K2Cu4Nb2TeSe7 (space group P1), middle pair
functional: HSE06
calculated widest gap near the Fermi level: 2.236 eV
calculated gap between filled and empty levels: 2.236 eV
interaction energy of the pair (negative for attraction): -0.027 eV

RbFeS2 (space group C2/c)
functional: MACE-MPA-0 (machine-learned potential)
formation energy: -0.78 eV per atom

La3GeS2 (space group P-3m1), Sb on the Ge site (Sb_Ge), 1 in 4
functional: HSE06
density of states within about 0.4 eV of the Fermi level: 0.319 states/eV per atom

PtAl3 (space group Pnma)
functional: v2-sregTM
density of states within about 0.4 eV of the Fermi level: 0.239 states/eV per atom

Y4Ga2N, (001)-oriented film, about 15 Å thick (on the ordered crystal's own axes), with Dy for the outermost Y
functional: PBEsol
magnetic moment: 0.66 μB per atom

Zr2FePt9 (space group P4/mmm), neutral Fe on the Pt site (Fe_Pt) (site 1 of 4), 24-atom cell, from the pure elements
functional: PET-OMat-S (machine-learned potential)
remark: not the ground state
formation energy: 0.16 eV

ZrGeSSe3 (space group Cmc2_1), atomically thin sheet, 1 layer
functional: HSE06+D3
cleavage energy: 0.27 J/m²

TaIr (space group Pmma), Cd on the Ir site (Cd_Ir) (site 2 of 2), 1 in 12
functional: vdW-DF-cx
remark: doubtful: it includes the strain energy of another functional's geometry
substitution energy: 2.27 eV